{"compound": "CaAu2GaAl", "space_group": "No. 129", "system": "V(Au)^× (4-fold site), periodic cell with 30 atoms", "method": "PBEsol", "average DOS within approximately ±0.4 eV of the Fermi level [states/eV per atom]": 0.441}
{"compound": "In3GaS4Te2", "space_group": "Cm", "system": "neutral Te-on-S antisite (site 2 of 4), 30-atom cell", "method": "PBEsol", "average DOS within approximately ±0.4 eV of the Fermi level [states/eV per atom]": 0.094}
{"compound": "PtNi6AgAl8", "space_group": "No. 65", "method": "r2SCAN", "average DOS within approximately ±0.4 eV of the Fermi level [states/eV per atom]": 0.379}
{"compound": "Cu3AsS4", "space_group": "No. 215", "system": "vanadium-for-As substitution, 1 in every 4 substituted", "method": "optB88-vdW", "remark": "doubtful: the average over energy may be far from the value at the Fermi level itself, and can even change the other way", "average DOS within approximately ±0.4 eV of the Fermi level [states/eV per atom]": 0.397}
{"compound": "BaSr2LaIn4", "space_group": "No. 139", "method": "PBEsol", "average DOS within approximately ±0.4 eV of the Fermi level [states/eV per atom]": 0.656, "maximum phonon frequency at Γ (simulation cell) [1/cm]": 133.4, "energy of mixing ΔE_mix (reference states: Sr3LaIn4 and Ba3LaIn4, both in space group P4/mmm) [meV/atom]": 1.063}
{"compound": "Sc6GeAs2Te3", "space_group": "No. 2", "system": "Ge(Sc)^× (next to 3 As and 3 Te), periodic cell with 36 atoms", "method": "r2SCAN", "average DOS within approximately ±0.4 eV of the Fermi level [states/eV per atom]": 0.351}
{"compound": "Y5Ga2Sn", "space_group": "No. 69", "system": "Sb(Sn), 1 in every 4 substituted", "method": "r2SCAN", "average DOS within approximately ±0.4 eV of the Fermi level [states/eV per atom]": 0.884}
{"compound": "Sc2Zn3In3", "space_group": "Pmmm", "method": "r2SCAN+SOC", "average DOS within approximately ±0.4 eV of the Fermi level [states/eV per atom]": 0.441}
{"compound": "ZrNb2WN4", "space_group": "No. 156", "system": "Hf(Nb) (site 1 of 2), 1 in every 8 substituted", "method": "vdW-DF3-opt1", "average DOS within approximately ±0.4 eV of the Fermi level [states/eV per atom]": 0.317}
{"compound": "HfRu2In", "space_group": "No. 123", "system": "In(Hf)^×, periodic cell with 32 atoms", "method": "MS0", "average DOS within approximately ±0.4 eV of the Fermi level [states/eV per atom]": 0.616}
{"compound": "TaMoS2Se2", "space_group": "No. 156", "system": "P(Se) (site 1 of 4), 1 in every 12 substituted", "method": "r2SCAN+D3(BJ)", "average DOS within approximately ±0.4 eV of the Fermi level [states/eV per atom]": 0.452}
{"compound": "Hf2TiSi2", "space_group": "C2/m", "method": "LAK", "average DOS within approximately ±0.4 eV of the Fermi level [states/eV per atom]": 0.549}
{"compound": "Rh3Se8", "space_group": "R-3", "method": "HSE06", "average DOS within approximately ±0.4 eV of the Fermi level [states/eV per atom]": 0.247}
{"compound": "Sc2Ag3", "space_group": "I4/mmm", "system": "neutral N interstitial, 25-atom cell", "method": "r2SCAN", "average DOS within approximately ±0.4 eV of the Fermi level [states/eV per atom]": 0.592}
{"compound": "6R-TaSe2", "space_group": "No. 160", "system": "Mn(Ta) (site 2 of 2), 1 in every 8 substituted", "method": "r2SCAN", "average DOS within approximately ±0.4 eV of the Fermi level [states/eV per atom]": 0.413, "spin polarization near the Fermi level [%]": -11.29, "cell spin magnetic moment [Bohr magnetons]": 2.881, "maximum local spin moment [Bohr magnetons]": 3.643}
{"compound": "CrAu8", "space_group": "No. 139", "method": "MS-PBEl", "average DOS within approximately ±0.4 eV of the Fermi level [states/eV per atom]": 0.359, "spin polarization near the Fermi level [%]": 7.71, "maximum local spin moment [Bohr magnetons]": 3.829}
{"compound": "Mg3Y2Cu", "space_group": "No. 194", "method": "AM05", "average DOS within approximately ±0.4 eV of the Fermi level [states/eV per atom]": 1.040}
{"compound": "TiPd5Si", "space_group": "No. 123", "method": "r2SCAN+SOC", "average DOS within approximately ±0.4 eV of the Fermi level [states/eV per atom]": 0.536}
{"compound": "Ti5C3Si2 MAX phase", "system": "Ta(Ti) (site 1 of 3), 1 in every 20 substituted", "method": "mBEEF", "average DOS within approximately ±0.4 eV of the Fermi level [states/eV per atom]": 0.340}
{"compound": "Hf3PtS4Te4", "space_group": "No. 10", "system": "S(i)^×, periodic cell with 24 atoms", "method": "OFR2", "average DOS within approximately ±0.4 eV of the Fermi level [states/eV per atom]": 0.262}
{"compound": "BaZn3P3", "space_group": "Pm-3n", "system": "neutral P vacancy, 28-atom cell", "method": "BEEF-vdW", "average DOS within approximately ±0.4 eV of the Fermi level [states/eV per atom]": 0.218}
{"compound": "Co3Pd2", "space_group": "P3m1", "method": "HISS", "remark": "doubtful: the cell isn't fully relaxed", "average DOS within approximately ±0.4 eV of the Fermi level [states/eV per atom]": 0.275, "spin polarization near the Fermi level [%]": -13.78, "maximum local spin moment [Bohr magnetons]": 2.434}
{"compound": "Sc2InS4", "space_group": "No. 141", "system": "Se(S), 1 in every 16 substituted", "method": "HSE06", "average DOS within approximately ±0.4 eV of the Fermi level [states/eV per atom]": 0.098}
{"compound": "LaRuSn3", "space_group": "No. 107", "method": "PBEsol", "average DOS within approximately ±0.4 eV of the Fermi level [states/eV per atom]": 0.441}